Simulation summary

Gd3CuSiS7 (P63) by r2SCAN -> magnetization 0.33 T
Ba6Pt2In (C2/m) by r2SCAN -> magnetization 0.021 T, spin polarization at the Fermi level -9 %
Mg4HfAg5 (P4/mmm) by r2SCAN -> magnetization 0.042 T, spin polarization at the Fermi level 11 %
Rb3Na2OsO6 (C2/m) by r2SCAN -> magnetization 0.062 T, spin polarization at the Fermi level 100 %